Formula & Symmetry & Case & Method & Remark & Result \\
\hline
NaIrS$_{2}$ & R$\bar{3}$m, #166 & arsenic substitutional on sulfur, 1/26 substitution & PBEsol & doubtful: the moment doesn't fit the electron count, so bands are partly filled on this k-mesh & M$_{tot}$ per cell 0.749 μ_B; highest spin moment of any atom 0.082 μ_B \\
Ti$_{2}$Cu$_{3}$Al & P6$_{3}$/mmc, #194 & neutral aluminum monovacancy, 36-atom supercell & r2SCAN+D3(BJ)-ATM & doubtful & M$_{tot}$ per cell 18.9 μ_B \\
InAl$_{2}$BN$_{4}$ & P$\bar{4}$2m, #111 & neutral nitrogen monovacancy, 32-atom supercell & r2SCAN & - & M$_{tot}$ per cell 1 μ_B; highest spin moment of any atom 0.106 μ_B \\
MgCd$_{4}$ZnTe$_{6}$ & P3m1, #156 & thallium substitutional on cadmium (site 3 of 4), 1/12 substitution & r2SCAN & doubtful & M$_{tot}$ per cell 0.333 μ_B; highest spin moment of any atom 0.058 μ_B \\
Ba$_{3}$SrNb$_{2}$O$_{9}$ & P$\bar{3}$m1, #164 & rhenium substitutional on niobium, dopant: Re, 16.7% & r2SCAN & - & M$_{tot}$ per cell 2 μ_B \\
chalcopyrite AgGaS$_{2}$ & I$\bar{4}$2d, #122 & zirconium substitutional on gallium, dopant: Zr, 25% & PBEsol+SOC & doubtful: the moment doesn't fit the electron count, so bands are partly filled on this k-mesh & M$_{tot}$ per cell 0.785 μ_B; highest spin moment of any atom 0.412 μ_B; maximum magnitude of the site-projected orbital moment 0.034 μ_B \\
2H-SnS$_{2}$ & P$\bar{3}$m1, #164 & rhenium substitutional on tin, 1/9 substitution & optB86b-vdW & doubtful: the moment doesn't fit the electron count, so bands are partly filled on this k-mesh & M$_{tot}$ per cell 2.395 μ_B; highest spin moment of any atom 1.444 μ_B \\
scheelite-type YVO$_{4}$ & - & tellurium substitutional on yttrium, 1/4 substitution & rMS-RPBEl & - & M$_{tot}$ per cell 1 μ_B; highest spin moment of any atom 0.935 μ_B \\
Rh$_{3}$Co & P6$_{3}$/mmc, #194 & neutral rhodium monovacancy, 24-atom supercell & HSE06 & doubtful: the run may have ended in a false, metastable or unconverged electronic or spin state & M$_{tot}$ per cell 24.68 μ_B \\
Li$_{3}$NbO$_{4}$ & I$\bar{4}$3m, #217 & silicon substitutional on lithium, 1/12 substitution & TASK & - & M$_{tot}$ per cell 1 μ_B; highest spin moment of any atom 0.572 μ_B \\
CoAu$_{2}$In$_{2}$ & P3m1, #156 & - & HSE06 & doubtful & M$_{tot}$ per cell 12.21 μ_B \\
BaTeO$_{4}$ & P2$_{1}$/c, #14 & hydrogen substitutional on oxygen (site 3 of 4), 1/32 substitution & PBEsol & - & M$_{tot}$ per cell 1 μ_B; highest spin moment of any atom 0.171 μ_B \\
Mg$_{2}$CrCo$_{3}$S$_{8}$ & R$\bar{3}$m, #166 & zinc substitutional on cobalt, 1/6 substitution & BEEF-vdW & not the ground state; doubtful: the moment doesn't fit the electron count, so bands are partly filled on this k-mesh & M$_{tot}$ per cell 5.223 μ_B; highest spin moment of any atom 2.769 μ_B \\
InAlP2 & Pm & Pb substituting for In (site 3 of 3), 1 in 6 & TASK & doubtful & M$_{tot}$ per cell 0.111 μ_B; highest spin moment of any atom 0.014 μ_B \\
Rb$_{2}$Mn$_{3}$Se$_{4}$ & Ibam, #72 & neutral rubidium interstitial, 36-atom supercell & PBEsol & not the ground state & M$_{tot}$ per cell 59 μ_B; highest spin moment of any atom 4.292 μ_B \\
Sn$_{2}$Ge$_{9}$Si & P3m1, #156 & gallium substitutional on germanium (site 7 of 9), 1/36 substitution & r2SCAN & doubtful & M$_{tot}$ per cell 0.389 μ_B; highest spin moment of any atom 0.019 μ_B \\
Cs$_{3}$IrF$_{6}$ & C2/m, #12 & neutral cesium monovacancy (9-fold site), 30-atom supercell & PBEsol & - & M$_{tot}$ per cell 1 μ_B \\
IrCoGe$_{2}$ & Fm$\bar{3}$m, #225 & indium substitutional on germanium, 1/16 substitution & BEEF-vdW & - & M$_{tot}$ per cell 12.27 μ_B; highest spin moment of any atom 1.238 μ_B \\
LaCrP$_{2}$O$_{8}$ & P$\bar{3}$, #147 & neutral oxygen monovacancy (3-fold site), 36-atom supercell & PBEsol & - & M$_{tot}$ per cell 9 μ_B; highest spin moment of any atom 2.475 μ_B \\
AuAlS$_{2}$ & P4$_{2}$/m, #84 & neutral aluminum monovacancy, 32-atom supercell & PBEsol & - & M$_{tot}$ per cell 3 μ_B; highest spin moment of any atom 0.315 μ_B \\
ordered AlAs$_{0.875}$Sb$_{0.125}$ & Cm, #8 & lead substitutional on aluminum (site 5 of 8), 1/16 substitution & r2SCAN+rVV10 & doubtful & M$_{tot}$ per cell 0.333 μ_B; highest spin moment of any atom 0.038 μ_B \\
ordered Sn$_{0.1}$Si$_{0.9}$ & I$\bar{4}$, #82 & neutral tin monovacancy, 40-atom supercell & r2SCAN & - & M$_{tot}$ per cell 2 μ_B; highest spin moment of any atom 0.149 μ_B \\
Pd$_{2}$Au$_{2}$Bi & P4/mbm, #127 & nickel substitutional on gold, 1/12 substitution & PBEsol & doubtful & M$_{tot}$ per cell 0.245 μ_B; highest spin moment of any atom 0.195 μ_B \\
InAl$_{2}$B$_{3}$N$_{6}$ & Cm, #8 & neutral nitrogen monovacancy (site 1 of 6), 36-atom supercell & LDA & doubtful: the moment doesn't fit the electron count, so bands are partly filled on this k-mesh & M$_{tot}$ per cell 0.630 μ_B; highest spin moment of any atom 0.187 μ_B \\